First-principles data

- glassy InGaZnO4, O atom (bonded to 1 Ga and 3 Zn; 3.89 Å from the defect) at interstitial H (charge -1; as a hydroxyl; nearest metals Zn at 2.4 Å, Zn at 2.4 Å, Zn at 2.5 Å, In at 2.7 Å and Ga at 2.8 Å): r2SCAN (remark: not checked against measurements; a learned potential made the glass; metals trap two of the electrons, and in HSE06 such forms are almost never as stable as charge +1; includes a lasting rearrangement of the glass; without the cell's charged background, about 0.2 eV higher per unit of positive charge; with the core hole its sign may differ) O 1s XPS binding energy shift (initial-state approximation) referenced to the mean of all O sites in the defect-free film 0.13 eV, initial-state contribution to the O 1s binding energy shift, referenced to the same atom with no defect present -0.21 eV